α-cristobalite SiO2(101) with 4.9 single silanols per nm², N atom (in C4H11NSi; bonded to 2 C and Si; accepting an H bond from O) of the adsorbed product of the step O-SiMe2(NMe2)* + H → O-SiMe2(NMeCH2)* + H2 (earlier: SiMe2(NMe2)2 binds at O-H and loses NMe2 as HNMe2), coverage 0.61 per nm² by r²SCAN ΔSCF on r²SCAN+rVV10 geometries (remark: not checked against measurements; the product may have lower forms) => core-level N 1s binding-energy shift (relative to N bonded to 2 C and Si in gaseous SiMe2(NMe2)2) 1.10 eV, initial-state part of the N 1s shift (relative to N bonded to 2 C and Si in gaseous SiMe2(NMe2)2) 1.78 eV, final-state (screening) part of the N 1s shift (relative to N bonded to 2 C and Si in gaseous SiMe2(NMe2)2) -0.68 eV
Cl–H bond scission of HCl* to Cl* + H* over Rh(111) by harmonic transition-state theory on RPBE//rev-vdW-DF2 (remark: no saddle was found on the path) => log10 of the backward rate constant in s⁻¹ (300 °C, per site at unit coverages) 3.7, log10 of the reaction probability per collision from the gas (300 °C) -2.3
amorphous InGaZnO4 (cooled at 270 K/ps), O atom (bonded to 1 In, 1 Ga and 1 Zn; 2.83 Å from the defect) at an O vacancy (charge 0; the missing O was bonded to 2 In and 1 Ga; nearest metals Ga at 1.6 Å, In at 1.7 Å, In at 2.5 Å, In at 3.5 Å and In at 3.5 Å) by LAK on r²SCAN geometries (remark: such values missed their lab check; a learned potential made the glass) => quadrupole coupling C_Q of ¹⁷O 4.93 MHz
decomposition of surface-bound MoH(CO)2 to surface-bound Mo(CO)2 and hydrogen adatom on Mo(110) by non-spin-polarized r²SCAN+rVV10//rev-vdW-DF2 in VASP (remark: the same calculation in rev-vdW-DF2 missed its lab check; these minima needn't be the lowest) => forward barrier from the local minimum just before the transition state 0.177 eV, reverse barrier from the local minimum just after the transition state 0.237 eV
HfSiO4/Si(001), Si atom (bonded to 4 Si at 2.35 to 2.36 Å; 8.6 Å into the Si from the interface) in a stack by PBEsol ΔSCF on HSE06 geometries (remark: atoms' shifts narrowly missed their lab check; one small model of the interface; the frozen core made Si's shifts 12% too large in test molecules) => core-level Si 2p binding-energy shift (relative to the mean line inside the Si) -0.01 eV, initial-state part of the Si 2p shift (relative to the mean line inside the Si) -0.01 eV, final-state (screening) part of the Si 2p shift (relative to the mean line inside the Si) 0.00 eV
4H-carborundum, complex of a C vacancy and a Si vacancy (V_C–V_Si), on the hexagonal site of Si and the quasi-cubic site of C, net spin 2 μB at charge 0 and 1 μB at charge -1, in a metastable form at charge -1 by HISS (remark: the spin is unsure; such values missed their lab check) => relaxation energy (charge 0, from the geometry of charge -1) 0.38 eV, Huang Rhys factor (charge 0, from the geometry of charge -1) 6.8, effective phonon energy (charge 0, along the 0/-1 configuration coordinate) 48 meV, relaxation energy (charge -1, from the geometry of charge 0) 0.45 eV, Huang Rhys factor (charge -1, from the geometry of charge 0) 6.6, effective phonon energy (charge -1, along the 0/-1 configuration coordinate) 61 meV
cyclo[C(C(C)(CH2))CCHC(CH2)CHCH]_ad + O_ad → cyclo[C(C(C)(CH2))CCC(CH2)CHCH]_ad + OH_ad on the (10-15) surface of Ru by optB88-vdW//rev-vdW-DF2 (remark: not checked against measurements) => reaction energy (each species adsorbed separately) 0.20 eV
zinc-blende SiGe [F-43m], Cu on Si's site, an ordered alloy, charge -2, spin 1/2, about Cs symmetry, nucleus: Ge with 1 Cu at 2.32 Å and 3 Si at 2.37 to 2.42 Å, 3.72 Å from the atom with the most spin, mean of 2 alike by DFT-HSE06 (remark: the isotropic part lacks core polarization) => principal ⁷³Ge hyperfine value (smallest in size) -23.4 MHz, principal ⁷³Ge hyperfine value (middle in size) -24.2 MHz, principal ⁷³Ge hyperfine value (largest in size) -33.1 MHz